Simulation summary

r2SCAN+rVV10 predicts that a surface Si atom (bonded to 2 Si, and to 2 F of the adsorbate; level with the adsorbate-free surface's top heavy atom) beside reacted SF6 (split into F4S (with no bond to the surface) and 2 × F (on Si)) on Si(100)-(2×1), with one H on each dimer atom (coverage 0.85 per nm²) (remark: other products may be lower) has a smallest bonded Si–Si distance of 2.33 Å, a max. Si-Si bond distance of 2.35 Å, a shortest Si(surface)–F(adsorbate) bond length of 1.60 Å and a maximum bond length r$_{max}$(Si–F_ads) of 1.61 Å.
r2SCAN+rVV10 gives a surface Si atom (bonded to 2 Si and Ge, and to O of the adsorbate; 0.7 Å below the adsorbate-free surface's top heavy atom) beside intact adsorbed acetic acid on buckled-dimer Si$_{0.5}$Ge$_{0.5}$(100)p(2×2) surface without adsorbates (coverage 0.82 × 10¹⁴ cm⁻²) (remark: one random arrangement of the alloy) a smallest bonded Si–Si distance of 2.35 Å, a max. Si-Si bond distance of 2.36 Å, a Si–Ge bond length of 2.50 Å and a bond length between surface Si and adsorbate O of 1.81 Å.